Simulation summary

tetragonal CaAg2Zn2 (space group I4/mmm, no. 139), (100) surface plane, 8.2 Å film; vdW-DF3-opt1; E_vac − EF 4.0 eV
tetragonal Cd2SnPbP4 (space group I-4, no. 82); HSEsol; hole effective mass mh* harmonically averaged over directions 0.130 m0
tetragonal Au2Al (space group I4_1/amd, no. 141), (001) surface plane, 5.7 Å film; DFT (LDA); density of states within about 0.2 eV of the Fermi energy 0.421 states/eV per atom
monoclinic BaSbAsP (space group Cm, no. 8); hybrid DFT (HSE06); excess enthalpy over a mechanical mixture of C2/m BaAs2P and C2/m BaSb2P 13.78 meV atom⁻¹
orthorhombic Zr2Cu3Ga (space group Fmmm, no. 69); r2SCAN-L (remark: doubtful: it includes the strain energy of another functional's geometry); formation energy per atom -0.3 eV/atom
monoclinic FeAs4 (space group C2/m, no. 12); SevenNet-l3i5 (machine-learned potential); lowest q = 0 optical phonon frequency ν_opt (minus sign if imaginary) 80.76 cm-1
Cr4Al3 (space group I4/mmm), Zn substituting for Al (next to 8 Al and 6 Cr), 1 in 15; DFT (r2SCAN) (remark: doubtful); density of states within about 0.4 eV of the Fermi energy 0.360 states/eV per atom; spin polarisation of the electronic states near the Fermi level 35.90 %; total spin moment ms of the cell 3.912 μB; largest single-site spin moment (m_max) 1.952 μB
orthorhombic Pd5AuCu4 (space group Amm2, no. 38); hybrid DFT (HSE06); mean atomic volume 14 Å^3/atom
monoclinic Ba2AgB2S6 (space group C2/m, no. 12); TM; mean atomic volume 23 Å^3/atom
monoclinic MnRh2TeO8 (space group P2/m, no. 10), point defect Mn_Rh^{×}, 24-atom cell, from the pure elements; DFT (r2SCAN); defect formation enthalpy ΔHf -3.2 eV
tetragonal ZrTiSn (space group P4/nmm, no. 129), (101) surface plane, 10.6 Å film; HSE12; density of states within about 0.2 eV of the Fermi energy 0.563 states/eV per atom
rhombohedral Al5InPAs5 (space group R3, no. 146); GFN1-xTB (tight binding); excess enthalpy over a mechanical mixture of R3 In6PAs5 and R3 Al6PAs5 -141.6 meV atom⁻¹
monoclinic Ga3SiCP2N (space group Pm, no. 6); DFT-PBEsol; formation energy per atom -0.2 eV/atom
tetragonal BaMgBiF (space group P4/nmm, no. 129); hybrid DFT (HSE06); conduction-band effective mass 0.32 m0
hexagonal LaYO3 (space group P6/mmm, no. 191); DFT (r2SCAN); formation energy per atom -3.5 eV/atom
WPt4Cu3 (space group I4/mmm); DFT (r2SCAN); a-axis length 3.912 Å; length of lattice vector c 14.65 Å; mass density 17.10 g/cc; average nearest-neighbor distance 2.663 Å; minimum interatomic distance 2.663 Å
orthorhombic Ru2Co3NiAl6 (space group Pmmm, no. 47), point defect Va_Al^{×} (next to 6 Al, 4 Co, 2 Ni and 2 Ru), 24-atom cell, from the pure elements; DFT (r2SCAN); defect formation enthalpy ΔHf 3.9 eV
tetragonal MnAlSi (space group P4/nmm, no. 129), point defect In_Al, 1 in 8; PET-OMat-S (machine-learned potential); substitutional energy 1.1 eV
tetragonal Ba2CrO3F (space group P4/nmm, no. 129), (100) surface plane, 3.9 Å film; DFT-PBEsol; CBM depth below vacuum 1.5 eV
trigonal ZrTiSi (space group P31m, no. 157), point defect Va_Zr^{×}, 27-atom cell, from the pure elements; PET-MAD-S 1.6 (machine-learned potential); defect formation enthalpy ΔHf 4.2 eV
tetragonal Ti3CN2 (space group P4/nmm, no. 129); HSE12s; calculated band-gap energy 0.0 eV
MgRh2Zn2, (100) slab, about 14 Å thick (on the ordered crystal's own axes), with In for the outermost Zn; hybrid DFT (HSE06); calculated band-gap energy 0.0 eV
WCo2Ni (space group I-4m2), neutral Co-on-W antisite, 36-atom cell, from the pure elements; BEEF-vdW (remark: doubtful: it includes the strain energy of another functional's geometry); defect formation enthalpy ΔHf 0.3 eV
cubic NiO (space group Fm-3m, no. 225), point defect Au_Ni, 3.7% Au; DFT (r2SCAN) (remark: not the ground state); a-axis length 4.210 Å; doped-site bond distance d_avg, averaged over the 6 nearest neighbours 2.299 Å; relative change in mean atomic volume 1.537 %